DFT results

| Crystal | Case | Functional | Remark | Result |
|---|---|---|---|---|
| a free-standing (111) film of 3 cation layers cut from monoclinic (P21/c) Hf0.5Zr0.5O2 | Hf and Zr in alternate planes, with 4 H2O taken up on each face per 49 Å² cell | HSE06 on r2SCAN+rVV10 geometries | not checked against measurements; sensitive to the arrangement of H; the k-mesh can miss a band edge | χ (from bulk CBM, face with higher E_vac) 1.75 eV; bulk-referenced electron affinity (lower-vacuum-level side) 1.64 eV |
| free-standing (001) slab of tetragonal (P42/nmc) HfO2 with 3 cation layers | pristine surface, fixed symmetry, indexed using lattice parameters 3.6, 3.6 and 5.2 Å | r2SCAN+rVV10 | not checked against measurements; keeps its phase only while its symmetry is held; the k-mesh can miss a band edge | electron affinity from the bulk CBM, averaged over both surfaces 2.90 eV |